We ran r2SCAN meta-GGA on W4TiTa [C2/m, no. 12] (uniaxial strain ε = -1.6% along [010]) and found that its longest distance from Ti to its first shell of neighbours is 2.788 Å and its mean transverse strain is 0.458 %.

We ran r2SCAN meta-GGA on Co2Ru2NbTi [Imm2, no. 44] (+1.5% (010) biaxial strain) and found that its longest distance from Ti to its first shell of neighbours is 3.009 Å and its strain normal to the (010) plane is -1.310 %.

When C5H5Cl3Ti [P21/m] (at 2 GPa) is calculated with r2SCAN+D3(BJ), the longest distance from Ti to its first shell of neighbours is 2.336 Å and the change in volume is -11.46 %.

When Ti2Pd2GaSb [Ama2] (at 10 GPa) is calculated with r2SCAN meta-GGA, the longest distance from Ti to its first shell of neighbours is 3.036 Å and the change in volume is -6.208 %.